Task: estimate the B2GP-PLYP-D3(BJ)//ωB97X-D3(BJ) result for the gas-phase dissociative electron attachment e⁻ + CrO2(OiPr)2 → CrO(OiPr)2⁻ + O (remark: not checked against measurements; the double hybrid and the other functionals disagree).
Answer: thermodynamic threshold (T = 0 K) 4.88 eV

Q: What does r2SCAN-D4//ωB97X-D3(BJ) give for the electron-impact fragmentation of Y(OAc)3 gas into the positive ion Y(OAc)2⁺ and the negative ion OAc⁻ (remark: not checked against measurements)?
A: The thermodynamic threshold (T = 0 K) is 8.07 eV.